F diffusion along the coincidence interface of Cu(111) with N-terminated TiN(111), matched at 4:3 surface cells, rotated by 30°, TiN strained by -2.4% and -2.4% | RPBE (remark: the same calculation in r2SCAN missed its lab check; an idealized interface; some host atoms leave their sites in the lowest form) | segregation energy from its most stable site in bulk Cu (negative if bound) -0.91 eV
Al diffusion along the Σ7 (111) twist grain boundary in fcc Cu | GGA-PBEsol (remark: the same calculation in r2SCAN missed its lab check) | segregation energy from its most stable site in bulk Cu (negative if bound) -0.08 eV